DFT results

Task: estimate the r2SCAN result for Pt3CrO8 in P63mc (remark: may be too low, without LO-TO splitting).
Answer: frequency of the highest phonon mode 641 1/cm